Calculated properties

compound & symmetry & case & theory & remark & result \\
\hline
monoclinic HfO2 & P21/c & As on O's site, on the O site with 3 Hf neighbours at a mean 2.08 Å, net spin 1 μB at charge 0 and 0 μB at charge -1 & DFT (r2SCAN) & one charge is never the lowest (negative U); the host also self-traps holes; such values missed their lab check & FWHM at 0 K of the luminescence from hole capture by a centre of charge -1 0.47 eV \\
Si & - & S substitutional, net spin 1 μB at charge +1 and 0 μB at charge 0 & DFT (r2SCAN) & such values missed their lab check & photoluminescence linewidth at 0 K for recombination of a conduction-band electron with the defect in charge state +1 0.06 eV; FWHM at 0 K of the luminescence from hole capture by a centre of charge 0 0.06 eV \\
beta-Si3N4 & - & nitrogen–silicon divacancy, on the N site with 3 Si neighbours at a mean 1.73 Å, net spin 1 μB at charge -2 and 0 μB at charge -3 & hybrid DFT (HSE06) & one charge is never the lowest (negative U); such values missed their lab check & photoluminescence linewidth at 0 K for recombination of a conduction-band electron with the defect in charge state -2 0.60 eV; FWHM at 0 K of the luminescence from hole capture by a centre of charge -3 0.48 eV \\
4H-SiC & - & substitutional F impurity at the C site, on the quasi-cubic site of C, net spin 0 μB at charge +3 and 1 μB at charge +2, in a metastable form at charge +3 & DFT (r2SCAN) & one charge is never the lowest (negative U); such values missed their lab check & photoluminescence linewidth at 0 K for recombination of a conduction-band electron with the defect in charge state +3 0.27 eV \\